Within r2SCAN+rVV10 on rescaled rev-vdW-DF2 geometries, Mo in place of one Ru atom 0.3 Å below the Ru(10-11) surface (remark: the same calculation in rev-vdW-DF2 missed its lab check on pure metals) is found to have a substitutional formation energy E_form (Mo supplied by solid molybdenum, Ru removed to solid ruthenium) of -0.10 eV and a segregation energy E_seg with respect to the same type of site at a depth of 4.4 Å (negative if this site is favoured) of 0.15 eV.
Within r2SCAN+rVV10 on rescaled rev-vdW-DF2 geometries, In-doped stepped Rh(211) (one substitutional dopant in the top plane) (remark: the same calculation in rev-vdW-DF2 missed its lab check on pure metals; the slab may have a lower magnetic state) is found to have a formation energy of substitutional In at the Rh site relative to InH₃(g) − 3/2 H₂(g) and Rh(s) of -4.25 eV and a segregation energy E_seg with respect to the same type of site at a depth of 4.5 Å (negative if this site is favoured) of -1.97 eV.
Within r2SCAN+rVV10 on rescaled rev-vdW-DF2 geometries, Al-substituted tetragonal WSi₂(112) (Si-terminated, one Si → Al, site depth 0.5 Å) (remark: the same calculation in rev-vdW-DF2 missed its lab check on pure metals) is found to have a substitutional formation energy E_form (Al supplied by solid aluminum, Si removed to solid silicon) of -0.06 eV and a segregation energy E_seg with respect to the same type of site at a depth of 4.4 Å (negative if this site is favoured) of -0.17 eV.
Zn incorporated at one Si lattice site in the surface plane of CoSi(100) with mixed Co–Si termination was studied in BEEF-vdW on rescaled rev-vdW-DF2 geometries (remark: the same calculation in rev-vdW-DF2 missed its lab check on pure metals; the clean slab may be magnetic), where its substitutional formation energy E_form (Zn supplied by solid zinc, Si removed to solid silicon) equals 0.86 eV.
Within RPBE on rescaled rev-vdW-DF2 geometries, Pt in place of one Rh atom 3.3 Å below the Si-terminated MnP-type RhSi(011) surface (axes b < a < c) (remark: the same calculation in rev-vdW-DF2 missed its lab check on pure metals) is found to have a substitutional formation energy E_form (Pt supplied by solid platinum, Rh removed to solid rhodium) of 0.12 eV.
Within r2SCAN+rVV10 on rescaled rev-vdW-DF2 geometries, Zn-substituted RhAl(110) (one Al replaced in the terminating Al/Rh plane) (remark: the same calculation in rev-vdW-DF2 missed its lab check on pure metals) is found to have a substitutional formation energy E_form (Zn supplied by solid zinc, Al removed to solid aluminum) of 1.00 eV and a segregation energy E_seg with respect to the same type of site at a depth of 4.3 Å (negative if this site is favoured) of -0.12 eV.
Al in place of one Ir atom 4.4 Å below the Ir(111) surface was studied in BEEF-vdW on rescaled rev-vdW-DF2 geometries (remark: the same calculation in rev-vdW-DF2 missed its lab check on pure metals), where its substitutional formation energy E_form (Al supplied by solid aluminum, Ir removed to solid iridium) equals -1.32 eV.
Within BEEF-vdW on rescaled rev-vdW-DF2 geometries, one N atom filling a single Ni vacancy 1.6 Å beneath the Ni/Si-terminated (010) facet of NiSi (axes b < a < c, N relaxes off the site) (remark: the same calculation in rev-vdW-DF2 missed its lab check on pure metals) is found to have a substitution energy of N for Ni (N referenced to gas-phase NH₃ minus 3/2 H₂, Ni to ferromagnetic bulk Ni) of 1.19 eV and a segregation energy E_seg with respect to the same type of site at a depth of 5.0 Å (negative if this site is favoured) of -1.81 eV.
Within RPBE on rescaled rev-vdW-DF2 geometries, F in place of one Si atom 4.5 Å below the Si-terminated hexagonal MoSi2(10-11) surface (F relaxes off the site) (remark: the same calculation in rev-vdW-DF2 missed its lab check on pure metals) is found to have a substitution energy of F for Si (F referenced to gas-phase HF minus ½ H₂, Si to solid Si) of 3.65 eV.
the Si-terminated NbSi₂(101̄2) surface with one Si atom at 0.4 Å depth replaced by Al was studied in BEEF-vdW on rescaled rev-vdW-DF2 geometries (remark: the same calculation in rev-vdW-DF2 missed its lab check on pure metals), where its substitutional formation energy E_form (Al supplied by solid aluminum, Si removed to solid silicon) equals 0.36 eV and its segregation energy E_seg with respect to the same type of site at a depth of 4.1 Å (negative if this site is favoured) equals 0.01 eV.
Within r2SCAN+rVV10 on rescaled rev-vdW-DF2 geometries, a single rhodium solute atom on a substitutional site 4.4 Å below the (110) surface of molybdenum (remark: the same calculation in rev-vdW-DF2 missed its lab check on pure metals) is found to have a substitutional formation energy E_form (Rh supplied by solid rhodium, Mo removed to solid molybdenum) of 0.59 eV.
Ag in place of one Al atom in the top plane of the Al-terminated Al3Ti(110) surface was studied in BEEF-vdW on rescaled rev-vdW-DF2 geometries (remark: the same calculation in rev-vdW-DF2 missed its lab check on pure metals), where its substitutional formation energy E_form (Ag supplied by solid silver, Al removed to solid aluminum) equals 0.50 eV and its segregation energy E_seg with respect to the same type of site at a depth of 5.4 Å (negative if this site is favoured) equals -0.70 eV.
the Mo₃Si(110) slab containing one Si_Mo antisite defect 1.5 Å from its Si-terminated surface (Si relaxes off the site) was studied in BEEF-vdW on rescaled rev-vdW-DF2 geometries (remark: the same calculation in rev-vdW-DF2 missed its lab check on pure metals), where its substitutional formation energy E_form (Si supplied by solid silicon, Mo removed to solid molybdenum) equals 0.49 eV and its segregation energy E_seg with respect to the same type of site at a depth of 4.1 Å (negative if this site is favoured) equals -0.55 eV.
Al/Sc-terminated Al₃Sc(111) with one Sc atom 2.6 Å below the surface replaced by Ru was studied in RPBE on rescaled rev-vdW-DF2 geometries (remark: the same calculation in rev-vdW-DF2 missed its lab check on pure metals), where its substitutional formation energy E_form (Ru supplied by solid ruthenium, Sc removed to solid scandium) equals 0.70 eV and its segregation energy E_seg with respect to the same type of site at a depth of 4.9 Å (negative if this site is favoured) equals -0.69 eV.
Within BEEF-vdW on rescaled rev-vdW-DF2 geometries, In in place of one Ru atom 4.2 Å below the Ru/Si-terminated CsCl-type RuSi(110) surface (remark: the same calculation in rev-vdW-DF2 missed its lab check on pure metals) is found to have a formation energy of substitutional In at the Ru site relative to InH₃(g) − 3/2 H₂(g) and Ru(s) of 2.50 eV.
the PtSi(011) slab containing one Si_Pt antisite defect 1.0 Å from its Si-terminated surface (axes b < a < c, Si relaxes off the site) was studied in r2SCAN+rVV10 on rescaled rev-vdW-DF2 geometries (remark: the same calculation in rev-vdW-DF2 missed its lab check on pure metals), where its substitutional formation energy E_form (Si supplied by solid silicon, Pt removed to solid platinum) equals 2.33 eV and its segregation energy E_seg with respect to the same type of site at a depth of 4.0 Å (negative if this site is favoured) equals -0.78 eV.
Within rev-vdW-DF2, a single fluorine solute atom on a substitutional site 5.4 Å below the (100) surface of copper (remark: this method missed its lab check on pure metals) is found to have a substitution energy of F for Cu (F referenced to gas-phase HF minus ½ H₂, Cu to solid Cu) of 1.84 eV.
Within r2SCAN, W on Ti's site in amorphous Ti47N33O20 (mean over sites) (remark: not checked against measurements; a learned potential made the glass) is found to have a ΔE_sub, reference: bulk W, bulk Ti of 3.05 eV.
Within rev-vdW-DF2, substitutional Pt at the Ni site 3.8 Å below the Si-terminated NiSi₂(111) surface (remark: this method missed its lab check on pure metals) is found to have a substitution energy of Pt for Ni relative to solid Pt and ferromagnetic bulk Ni of 0.01 eV.
one F atom filling a single Co vacancy 1.9 Å beneath the Co/Si-terminated (110) facet of CoSi₂ (F relaxes off the site) was studied in rev-vdW-DF2 (remark: this method missed its lab check on pure metals; metastable, as the impurity lies over 1 eV lower away from the site), where its E_sub (F from HF(g) − ½ H₂(g), Co to FM bulk Co) equals 2.49 eV and its segregation energy E_seg with respect to the same type of site at a depth of 3.8 Å (negative if this site is favoured) equals 0.09 eV.
Within RPBE on rescaled rev-vdW-DF2 geometries, Pt in place of one Al atom 4.1 Å below the Al/Co-terminated CoAl(110) surface (remark: the same calculation in rev-vdW-DF2 missed its lab check on pure metals; run without spin, though it may be magnetic) is found to have a substitutional formation energy E_form (Pt supplied by solid platinum, Al removed to solid aluminum) of 1.72 eV.
Within r2SCAN, amorphous Ru₅₀Ta₅₀ with one Ta atom replaced by Hf (mean over sites) (remark: not checked against measurements; a learned potential made the glass; only 2 sites gave a value) is found to have a ΔE_sub, reference: bulk Hf, bulk Ta of -0.32 eV.
Within BEEF-vdW on rescaled rev-vdW-DF2 geometries, the Al-terminated Al₃Ta(110) surface with one Al atom at 5.3 Å depth replaced by C (C relaxes off the site) (remark: the same calculation in rev-vdW-DF2 missed its lab check on pure metals) is found to have a reaction energy for C substitution on the Al site, consuming CH₄(g) and producing 2 H₂(g) and Al(s) of 4.06 eV.
the Al-terminated RuAl(100) surface with one Al atom at 2.8 Å depth replaced by Si was studied in BEEF-vdW on rescaled rev-vdW-DF2 geometries (remark: the same calculation in rev-vdW-DF2 missed its lab check on pure metals), where its substitutional formation energy E_form (Si supplied by solid silicon, Al removed to solid aluminum) equals -0.13 eV and its segregation energy E_seg with respect to the same type of site at a depth of 5.8 Å (negative if this site is favoured) equals 0.20 eV.
substitutional Ga at the Ir site 0.6 Å below the Si-terminated IrSi(011) surface (axes b < a < c, Ga relaxes off the site) was studied in RPBE on rescaled rev-vdW-DF2 geometries (remark: the same calculation in rev-vdW-DF2 missed its lab check on pure metals), where its formation energy of substitutional Ga at the Ir site relative to GaH₃(g) − 3/2 H₂(g) and Ir(s) equals -0.59 eV.
Al/Ni-terminated NiAl(110) with one Ni atom 0.2 Å below the surface replaced by As (As relaxes off the site) was studied in BEEF-vdW on rescaled rev-vdW-DF2 geometries (remark: the same calculation in rev-vdW-DF2 missed its lab check on pure metals), where its substitution energy of As for Ni (As referenced to gas-phase AsH₃ minus 3/2 H₂, Ni to ferromagnetic bulk Ni) equals -0.40 eV and its segregation energy E_seg with respect to the same type of site at a depth of 4.2 Å (negative if this site is favoured) equals -2.42 eV.
Within BEEF-vdW on rescaled rev-vdW-DF2 geometries, F in place of one Ni atom 2.0 Å below the ferromagnetic Ni(111) surface (remark: the same calculation in rev-vdW-DF2 missed its lab check on pure metals) is found to have an E_sub (F from HF(g) − ½ H₂(g), Ni to FM bulk Ni) of 2.80 eV and a segregation energy E_seg with respect to the same type of site at a depth of 4.0 Å (negative if this site is favoured) of -0.13 eV.
Ru in place of one W atom in the top plane of the W(100) surface was studied in BEEF-vdW on rescaled rev-vdW-DF2 geometries (remark: the same calculation in rev-vdW-DF2 missed its lab check on pure metals), where its substitutional formation energy E_form (Ru supplied by solid ruthenium, W removed to solid tungsten) equals -0.70 eV and its segregation energy E_seg with respect to the same type of site at a depth of 4.6 Å (negative if this site is favoured) equals -1.27 eV.
amorphous MoN with one Mo atom replaced by Ir (mean over sites) was studied in PBEsol on r2SCAN geometries (remark: not checked against measurements; a learned potential made the glass), where its ΔE_sub, reference: bulk Ir, bulk Mo equals 2.08 eV.
Within r2SCAN+rVV10 on rescaled rev-vdW-DF2 geometries, a single oxygen solute atom on a substitutional site 2.2 Å below the (110) surface of niobium (O relaxes off the site) (remark: the same calculation in rev-vdW-DF2 missed its lab check on pure metals; metastable, as a structure with a displaced host atom lies lower) is found to have a ΔE for host + H₂O(g) → host with O replacing one Nb + H₂(g) + Nb(s) of 0.41 eV and a segregation energy E_seg with respect to the same type of site at a depth of 4.6 Å (negative if this site is favoured) of 0.29 eV.